DFT results

| Formula | Case | Theory | Remark | Result |
|---|---|---|---|---|
| bare m-HfO₂(1̄11) | band of the antisymmetric C-H stretch of CH3 bonded to Si (3 modes per cell) at the reacting site after the step SiMe2(NMe2)2 → SiMe2(NMe2)* + NMe2*, 1.3 nm² cell | r2SCAN+rVV10 | the product may have lower forms | mean length of the stretching bonds 1.094 Å; Cartesian force constant between the bond's two atoms (along the bond) 30.1 eV/Å² |
| monoclinic (P21/c) ZrO2 with C on 1.56% of the anion sites and compensating vacancies on 1.56% of the O sites | stress-free, Zr32CO62 cell | HSE06 | not checked against measurements | mean optical permittivity 4.62 |